layer of O adatoms on the Al-terminated (110) surface of Al<sub>3</sub>Ta, periodic surface cell of 1.4 square nanometres / optB88-vdW//rev-vdW-DF2 (remark: not checked against measurements) / mean formation energy per adsorbate (0.7 per nm², against O2(g)) -4.11 eV
adlayer of RuCp on Ru(0001), periodic surface cell of 1.02 square nanometres / optB88-vdW//rev-vdW-DF2 (remark: not checked against measurements) / mean formation energy per adsorbate (1.0 per nm², against Ru(s), CH4(g) and H2(g)) 4.89 eV / mean formation energy per adsorbate (2.0 per nm², against Ru(s), CH4(g) and H2(g)) 4.97 eV / mean formation energy per adsorbate (2.9 per nm², against Ru(s), CH4(g) and H2(g)) 4.94 eV / mean formation energy per adsorbate (3.9 per nm², against Ru(s), CH4(g) and H2(g)) 5.04 eV